First-principles data

Crystal	Space group	Functional	Remark	Highest Γ-point phonon frequency [1/cm]
BeZnS2	Pmc2_1	PET-OMat-S+D3(BJ) (machine-learned potential)	without LO-TO splitting	591
NaLiSn2I6	R3	HISS+SOC	without LO-TO splitting	183